polar orthorhombic (Pca21) HfO2 with La on 12.5% of the cation sites and compensating vacancies on 3.12% of the O sites, clamped to the polar phase's (001) plane at -2% biaxial strain, in its own lowest orientation, one quasi-random Hf28La4O62 cell by r²SCAN+rVV10 → ECN of La 7.0, average length of bonds to La 2.419 Å, ECN of Hf 6.4, average length of bonds to Hf 2.118 Å, ECN of O 3.2, average length of bonds to O 2.131 Å
La-doped polar orthorhombic HfO2 (Pca2₁) with La on 6.25% of cation sites and charge-compensating vacancies on 1.56% of O sites, (001) film at 0% biaxial strain, one quasi-random Hf30La2O63 cell by r²SCAN+rVV10 → ECN of La 6.5, average length of bonds to La 2.388 Å, ECN of Hf 6.6, average length of bonds to Hf 2.130 Å, ECN of O 3.3, average length of bonds to O 2.134 Å